Simulation summary

Compound, Symmetry, Functional, Cell volume per atom [Å³ per atom]
Cs2Cu2SnSe2S2, C2/m, r²SCAN+rVV10, 26.7
Sr2Sc2O5, R-3m, r²SCAN+rVV10, 13.4